Simulation summary

When perovskite BaZrO3 with 2 Nd for Ba and 1 Ba vacancy in 8 formula units (lowest arrangement found, stress-free, space group Pmm2) is calculated with r2SCAN+rVV10 (remark: not checked against measurements), the Ba effective coordination number is 10.6, the maximum displacement of barium atoms from their ideal sites is 0.14 angstrom, the mean bond distance around Zr is 2.098 angstrom, the minimum first-shell bond length R_min of Zr is 2.048 angstrom, the Zr effective coordination number is 5.9 and the maximum displacement of zirconium atoms from their ideal sites is 0.08 angstrom.